Calculated properties

DFT (PBEsol) gives ThB12 (space group Fm-3m, cubic) a bulk modulus of 238 GPa.
r2SCAN meta-GGA gives La2Ni4GeP3 (space group P4mm, tetragonal) a bulk modulus of 107 GPa.
DFT (PBEsol) predicts that MoPt2-type WPt2 has a bulk modulus of 325 GPa.
r2SCAN meta-GGA gives SrAg6O4 (space group Pnna, orthorhombic) a bulk modulus of 68 GPa.
r2SCAN+rVV10 gives chalcopyrite InGaSb2 a bulk modulus of 51 GPa.
r2SCAN+U predicts that CrMoF6 (space group R-3) has a bulk modulus of 32 GPa.
r2SCAN meta-GGA predicts that IrCuBe2 (space group Fm-3m) has a bulk modulus of 208 GPa.
r2SCAN meta-GGA predicts that SrAcRh (space group Pmmn, orthorhombic) has a bulk modulus of 22 GPa.
r2SCAN+U gives NaBi2FeO6 (space group P2_1, monoclinic) a bulk modulus of 118 GPa.
r2SCAN+rVV10 predicts that Ac4AsTe3 (space group Cmmm, orthorhombic) has a bulk modulus of 58 GPa.
r2SCAN meta-GGA gives Hf2Cu2In (space group P4_2/mnm, tetragonal) a bulk modulus of 131 GPa.
r2SCAN meta-GGA predicts that TlTaS3 (space group Pnma, orthorhombic) has a bulk modulus of 34 GPa.
r2SCAN meta-GGA gives Ta3W4 (space group I4/mmm, tetragonal) a bulk modulus of 265 GPa.
r2SCAN meta-GGA gives Ca3Ga3Al (space group Imm2, orthorhombic) a bulk modulus of 37 GPa.
r2SCAN meta-GGA predicts that antiperovskite K3OBr has a bulk modulus of 23 GPa.
r2SCAN meta-GGA gives WAl (space group P4/nmm, tetragonal) a bulk modulus of 200 GPa.